* (110)-oriented Pb1 Sn4 Te5 surface [I4/mmm, tetragonal], 12.9 Å thin film: DFT-PBE theoretical smallest valence-to-conduction band gap at the same k-point 0.590 eV
* (11-20)-oriented Al2 Ga1 Sb3 surface [P3m1, trigonal], 8.7 Å thin film: DFT-HSE06 theoretical smallest valence-to-conduction band gap at the same k-point 1.649 eV